{"formula": "molybdenum diselenide (MoSe2)", "sg": "P-6m2, hexagonal", "case": "at 2 GPa", "xc": "r2SCAN+rVV10", "harmonic mean of the directional hole effective masses [m_0]": 0.945, "median optical transition energy [eV]": 3.850, "measured": "MoSe2 (phase not stated): hole mass 0.75 m_e (monolayer, spin-resolved, heavier of two spin-split valence bands)"}
{"formula": "rock-salt strontium oxide", "sg": "Fm-3m, cubic", "case": "under biaxial strain of +3% in the (110) plane", "xc": "GGA-PBEsol", "harmonic mean of the directional hole effective masses [m_0]": 0.884, "strain energy [meV atom⁻¹]": 17.17, "average in-plane stress (tensile positive) [GPa]": 5.277}
{"formula": "Sr6SSe3Te2", "sg": "C2/m, monoclinic", "xc": "GGA-PBEsol", "harmonic mean of the directional hole effective masses [m_0]": 0.398}
{"formula": "C4H12Si", "sg": "Pnma, orthorhombic", "case": "at 2 GPa", "xc": "rVV10", "harmonic mean of the directional hole effective masses [m_0]": 1.627}